Computed values

| Crystal | Symmetry | System | Functional | Result |
|---|---|---|---|---|
| carborundum | F-43m | S_C substitutional defect at a 30° Shockley partial with C core, Burgers vector 1/6⟨112⟩, line along ⟨110⟩, glide plane (111), core structure: glide set, with its core atoms paired along the line, one defect per 12.3 Å of line | DFT-r2SCAN | distance from S to its nearest atom (at the core, charge +1) 2.08 Å; Löwdin charge of S (at the core, charge +1) -0.10 e; Hirshfeld moment of S (at the core, charge +1) 0.01 μB; distance of its best site from the core's centre (charge +1) 0.5 Å; excess Voronoi volume of its best site in the clean core (charge +1) -4.2 % |
| elemental silicon | Fd-3m | S_Si at the 30° Shockley partial, Burgers vector 1/6⟨112⟩, line along ⟨110⟩, glide plane (111), core structure: glide set, with its core atoms paired along the line, one defect per 15.4 Å of line | DFT-r2SCAN | distance from S to its nearest atom (at the core, charge 0) 2.22 Å; Löwdin charge of S (at the core, charge 0) -0.17 e; distance of its best site from the core's centre (charge 0) 0.9 Å; excess Voronoi volume of its best site in the clean core (charge 0) 1.1 % |
| aluminium arsenide | F-43m | S_As substitutional defect at a 90° Shockley partial with As core, Burgers vector 1/6⟨112⟩, line along ⟨110⟩, glide plane (111), core structure: glide set, with the double-period reconstruction, one defect per 16.1 Å of line | DFT-r2SCAN | distance from S to its nearest atom (in the bulk, charge +1) 2.47 Å; Löwdin charge of S (in the bulk, charge +1) -0.24 e |